Task: estimate the DFT-PBE result for ferroelectric orthorhombic hafnium oxide (-0.8% strain applied along the [010] axis).
Answer: strain energy per atom 0.790 meV atom⁻¹ and σ_uniaxial (tensile > 0) -2.579 GPa

Task: estimate the GFN1-xTB (tight binding) result for trigonal InGa3Al2As6 (P3m1, trigonal) (+1% biaxial strain in (11-20), no Poisson relaxation).
Answer: strain energy per atom 1.969 meV atom⁻¹ and avg. in-plane stress (+ = tension) 1.352 GPa

Q: What does PET-OMat-S (machine-learned potential) give for MnFePd3Ni3 (P-4m2) (+0.5% biaxial strain in the (001) plane)?
A: The strain energy per atom is 0.411 meV atom⁻¹ and the avg. in-plane stress (+ = tension) is 0.986 GPa.

Q: What does DFT-PBE give for monoclinic zirconia (P21/c, monoclinic) (biaxially strained by +1.6% in the (100) plane)?
A: The strain energy per atom is 6.366 meV atom⁻¹ and the avg. in-plane stress (+ = tension) is 5.421 GPa.

Q: What does DFT (LDA) give for rhombohedral ScZnInO4 (R3m, rhombohedral) (biaxially strained by +1% in the (0001) plane)?
A: The strain energy per atom is 2.553 meV atom⁻¹ and the avg. in-plane stress (+ = tension) is 3.252 GPa.

Task: estimate the r2SCAN+D3(BJ) result for CaF2 (Fm-3m) (+2% uniaxial strain along [001]).
Answer: strain energy per atom 2.222 meV atom⁻¹ and σ_uniaxial (tensile > 0) 2.961 GPa

Q: What does PET-OMAD-S (machine-learned potential) give for tetragonal SnGeSi14 (P-42m, tetragonal) (+3% strain applied along the [001] axis)?
A: The strain energy per atom is 5.590 meV atom⁻¹ and the σ_uniaxial (tensile > 0) is 2.893 GPa.

Q: What does rigid-ion Morse (force field) give for GeSiO4 (Pmn21) (+3% shear strain between [001] and [100])?
A: The strain energy per atom is 3.410 meV atom⁻¹ and the τ is 4.124 GPa.

Task: estimate the SevenNet-0 (machine-learned potential) result for trigonal La5YO9 (P3m1, trigonal) (strained +6.75% in shear between [0001] and [1-100]).
Answer: strain energy per atom 11.63 meV atom⁻¹ and τ 3.433 GPa

Q: What does DFT-PBEsol give for tetragonal SrIn2Ag (P4/mmm, tetragonal) (-1.5% strain applied along the [100] axis) (remark: doubtful)?
A: The strain energy per atom is 1.019 meV atom⁻¹.

Task: estimate the vdW-DF result for Ti2N2O (Cmc21) (-4.5% uniaxial strain along [100]).
Answer: strain energy per atom 10.66 meV atom⁻¹ and σ_uniaxial (tensile > 0) -4.249 GPa

Task: estimate the PET-MAD-S 1.6 (machine-learned potential) result for tetragonal BaIn4Si3 (P4/mmm, tetragonal) (+1.6% strain applied along the [100] axis).
Answer: strain energy per atom 0.384 meV atom⁻¹ and σ_uniaxial (tensile > 0) 0.341 GPa

Task: estimate the PET-OMAD-S (machine-learned potential) result for cubic LiAg7 (Fm-3m, cubic) (+1.6% strain applied along the [110] axis).
Answer: strain energy per atom 1.163 meV atom⁻¹ and σ_uniaxial (tensile > 0) 1.403 GPa

Q: What does PET-OMAD-S (machine-learned potential) give for Cu8SbAs3 (Amm2) (+0.5% biaxial strain in the (010) plane)?
A: The strain energy per atom is 0.391 meV atom⁻¹ and the avg. in-plane stress (+ = tension) is 0.833 GPa.

Q: What does SevenNet-l3i5 (machine-learned potential) give for triclinic Li2BiAsF12 (P-1, triclinic) (+1.6% biaxial strain in (001), no Poisson relaxation)?
A: The strain energy per atom is 0.948 meV atom⁻¹ and the avg. in-plane stress (+ = tension) is 0.652 GPa.

Q: What does PET-OMAD-S (machine-learned potential) give for delta′-dititanium nitride (I41/amd, tetragonal) (biaxially strained by -3% in the (001) plane)?
A: The strain energy per atom is 33.31 meV atom⁻¹ and the avg. in-plane stress (+ = tension) is -15.73 GPa.

Task: estimate the PET-OMat-S (machine-learned potential) result for orthorhombic Mg3Zn2S5 (Immm, orthorhombic) (-3% strain applied along the [010] axis).
Answer: strain energy per atom 5.799 meV atom⁻¹ and σ_uniaxial (tensile > 0) -3.773 GPa

Task: estimate the DFT-PBE result for rhombohedral Zn4SeTe3 (R3m, rhombohedral) (uniaxial ε_[0001] = +1.5%, ε⊥ = 0).
Answer: strain energy per atom 1.540 meV atom⁻¹ and σ_uniaxial (tensile > 0) 1.292 GPa

Task: estimate the MACE-MPA-0+D3(BJ) (machine-learned potential) result for rhombohedral In4NP3 (R3m, rhombohedral) (uniaxial ε_[1-100] = -3%, ε⊥ = 0).
Answer: strain energy per atom 7.988 meV atom⁻¹ and σ_uniaxial (tensile > 0) -3.751 GPa

Task: estimate the DFT-PBEsol result for quartz (silica) (P3121, trigonal) (biaxially strained by -1.2% in the (0001) plane).
Answer: strain energy per atom 1.356 meV atom⁻¹ and avg. in-plane stress (+ = tension) -0.986 GPa

Task: estimate the MACE-MPA-0 (machine-learned potential) result for tetragonal Hf2NbTiO8 (P-42m, tetragonal) (+0.8% strain applied along the [001] axis).
Answer: strain energy per atom 0.790 meV atom⁻¹ and σ_uniaxial (tensile > 0) 2.898 GPa

Task: estimate the DFT-PBE result for trigonal ZrSiC2 (P3m1, trigonal) (+3% strain applied along the [1-100] axis).
Answer: strain energy per atom 8.108 meV atom⁻¹ and σ_uniaxial (tensile > 0) 6.428 GPa

Task: estimate the PET-MAD-S 1.6 (machine-learned potential) result for orthorhombic InS (Pnnm) (-0.75% biaxial strain in the (001) plane) (remark: doubtful: it relaxed to a cell whose proportions differ from the given one's by over 8%).
Answer: strain energy per atom 0.826 meV atom⁻¹ and avg. in-plane stress (+ = tension) -0.723 GPa

Task: estimate the rev-vdW-DF2 result for WMo3SeTe7 (P3m1) (+3% uniaxial strain along [11-20]).
Answer: strain energy per atom 7.665 meV atom⁻¹ and σ_uniaxial (tensile > 0) 3.236 GPa